r2SCAN run on Pt7Cu (Fm-3m) finished: bulk modulus B_0 = 261 GPa
HSE06 run on TlTaO4 (No. 13) finished: calculated E_g = 3.66 eV
r2SCAN run on Sc2NiSi3 (No. 11) finished: enthalpy of formation = -0.72 eV atom⁻¹
r2SCAN run on NbPtGe (Pnma) finished: net spin moment = 0.00 μB per atom
r2SCAN run on Sc3RuSi3 (No. 62) finished: shear modulus G = 77 GPa, Young's modulus (Y) = 193 GPa
HSE06+D3 run on CuHg2AlSe4 (No. 82) finished: mean atomic volume = 24.2 Å³ per atom
r2SCAN run on Li2Sr3Sn5 (No. 127) finished: ρ = 5.22 g/cm^3, decomposition energy ΔE_d (compound minus competing phases) = 54 meV atom⁻¹, cohesive energy E_c = 3.07 eV atom⁻¹, density of states at the Fermi level = 0.47 per eV per atom
r²SCAN+U+rVV10 run on Na2Ni3O5 (No. 12) (remark: the magnetic order is undecided) finished: highest magnetic moment on any atom = 1.44 μB, μ_0M = 0.48 T, absolute spin polarisation at the Fermi level = 100 %, magnetic energy difference ΔE = E_other − E_FM (lowest-energy other order) = 1 meV per magnetic atom
r2SCAN run on BaCu9Ge4 (No. 140) finished: enthalpy of formation = -0.16 eV atom⁻¹
r2SCAN run on Ti8Rh7Al15 (No. 44) finished: enthalpy of formation = -0.83 eV atom⁻¹
r2SCAN run on Ca3Mn2O7(010) (No. 36), atoms: as cut, against: InP finished: semilocal IP = 6.97 eV, CBM depth below vacuum (semi-local functional) = 5.52 eV
r2SCAN run on NaCl-type GdTe finished: highest magnetic moment on any atom = 7.15 μB, μ_0M = 0.00 T, absolute spin polarisation at the Fermi level = 0.00 %, magnetic energy difference ΔE = E_other − E_FM (lowest-energy other order) = -55.1 meV per magnetic atom
r²SCAN+rVV10 run on K2SeO3 (No. 147) finished: bulk modulus B_0 = 33 GPa
r2SCAN run on Nd3Ni3Bi4 (I-43d) finished: bulk modulus B_0 = 75 GPa
r²SCAN+rVV10 run on AgBiTe2 (R-3m) finished: net spin moment = 0.00 μB per atom
r²SCAN+U run on Ni8MnRh15O32 (No. 1) finished: enthalpy of formation = -1.05 eV atom⁻¹
r2SCAN run on Cu2ZnSiTe2S2 (No. 5) finished: mean atomic volume = 21.9 Å³ per atom
r2SCAN run on Th2C2Se (No. 15) finished: shear modulus G = 55 GPa, Young's modulus (Y) = 140 GPa
r2SCAN run on InAlN2 (No. 33) finished: mean atomic volume = 12.7 Å³ per atom
r2SCAN run on Mg2CdO3 (No. 164) finished: mean atomic volume = 10.5 Å³ per atom
r2SCAN run on orthorhombic Cd2SnO4 finished: ρ = 7.62 g/cm^3, decomposition energy ΔE_d (compound minus competing phases) = -16 meV atom⁻¹, cohesive energy E_c = 3.94 eV atom⁻¹
r2SCAN run on WCu63 (No. 225) finished: bulk modulus B_0 = 165 GPa
r²SCAN+rVV10 run on RuTeSe (No. 198) finished: mean atomic volume = 19.8 Å³ per atom
r2SCAN run on La31Y (No. 221) finished: net spin moment = 0.00 μB per atom